Calculations on P substituting for O (2-fold site) in GdSeO3Cl [Pnma] (1 in 12) with r2SCAN yield a substitution energy of 5.0 eV. Calculations on Au substituting for Pt in Pt3NiSe8 [R-3m] (1 in 12) with r2SCAN+rVV10 yield a substitution energy of 1.8 eV.